H in an interstitial position (Hᵢ) in BeIr (#187) was studied in DFT-r2SCAN, where its binding energy of a single interstitial H atom equals -0.23 eV, its volume change on inserting one H atom equals 2.5 Å3 and its H-induced change in net cell magnetic moment (one atom added) equals 0.00 μB.
Within DFT-r2SCAN, H in an interstitial position (Hᵢ) in BW₂ (#154) is found to have a binding energy of a single interstitial H atom of -0.86 eV, a volume change on inserting one H atom of 2.5 Å3 and a H-induced change in net cell magnetic moment (one atom added) of 0.00 μB.
Within DFT-r2SCAN, H in an interstitial position (Hᵢ) in ε-NTa (#189) is found to have a binding energy of a single interstitial H atom of -0.86 eV, a volume change on inserting one H atom of 1.9 Å3 and a H-induced change in net cell magnetic moment (one atom added) of 0.00 μB.
Within DFT-r2SCAN, H in an interstitial position (Hᵢ) in Ge₃Ir₂Te₃ (#148) (remark: may include the filling of a band) is found to have a binding energy of a single interstitial H atom of -1.11 eV.
Within DFT-r2SCAN, H in an interstitial position (Hᵢ) in Ga₅GeTi₂ (#129) is found to have a binding energy of a single interstitial H atom of -0.71 eV, a volume change on inserting one H atom of 3.1 Å3 and a H-induced change in net cell magnetic moment (one atom added) of 0.00 μB.
H in an interstitial position (Hᵢ) in Hf₂MgN₄Ti (#123) was studied in DFT-r2SCAN, where its binding energy of a single interstitial H atom equals -1.87 eV, its volume change on inserting one H atom equals 4.1 Å3 and its H-induced change in net cell magnetic moment (one atom added) equals 0.02 μB.
Within DFT-r2SCAN, H in an interstitial position (Hᵢ) in NTaW (#129) is found to have a binding energy of a single interstitial H atom of -0.68 eV, a volume change on inserting one H atom of 2.0 Å3 and a H-induced change in net cell magnetic moment (one atom added) of 0.00 μB.
Within DFT-r2SCAN, interstitial H in NiCu7 (Fm-3m) is found to have a binding energy of a single interstitial H atom of -0.24 eV, a volume change on inserting one H atom of 2.8 Å3 and a H-induced change in net cell magnetic moment (one atom added) of 0.00 μB.
H in an interstitial position (Hᵢ) in Ba₆Mg₂₃ (#225) was studied in DFT-PBEsol, where its binding energy of a single interstitial H atom equals 0.81 eV, its volume change on inserting one H atom equals -13.7 Å3 and its H-induced change in net cell magnetic moment (one atom added) equals -0.87 μB.
Interstitial H in PrGa2Al2 (I4/mmm) was studied in DFT-r2SCAN (remark: 4f moments left out), where its binding energy of a single interstitial H atom equals -0.56 eV, its volume change on inserting one H atom equals 2.3 Å3 and its H-induced change in net cell magnetic moment (one atom added) equals 0.00 μB.
Within DFT-r2SCAN, interstitial H in Rh5Si3 (Pbam) is found to have a binding energy of a single interstitial H atom of -0.60 eV, a volume change on inserting one H atom of 5.5 Å3 and a H-induced change in net cell magnetic moment (one atom added) of 0.00 μB.
Within DFT-PBEsol, H in an interstitial position (Hᵢ) in ordered Zr₀.₂Ti₀.₈N (#87) is found to have a binding energy of a single interstitial H atom of -1.98 eV, a volume change on inserting one H atom of 2.7 Å3 and a H-induced change in net cell magnetic moment (one atom added) of 0.00 μB.
Within DFT-r2SCAN, H in an interstitial position (Hᵢ) in Al₂Fe₃Si₄ (#63) is found to have a binding energy of a single interstitial H atom of -0.78 eV, a volume change on inserting one H atom of 2.2 Å3 and a H-induced change in net cell magnetic moment (one atom added) of 0.00 μB.
Within DFT-PBEsol, interstitial H in K3Fe2Co10As36 (P-3) is found to have a binding energy of a single interstitial H atom of -0.83 eV, a volume change on inserting one H atom of 4.5 Å3 and a H-induced change in net cell magnetic moment (one atom added) of 0.00 μB.
Within DFT-r2SCAN, H in an interstitial position (Hᵢ) in Pt₆Sn₅ (#15) is found to have a binding energy of a single interstitial H atom of -0.62 eV, a volume change on inserting one H atom of 6.9 Å3 and a H-induced change in net cell magnetic moment (one atom added) of 0.00 μB.
H in an interstitial position (Hᵢ) in BaPd (#63) was studied in DFT-r2SCAN (remark: in a cell of 8 atoms), where its binding energy of a single interstitial H atom equals 0.37 eV and its volume change on inserting one H atom equals 8.6 Å3.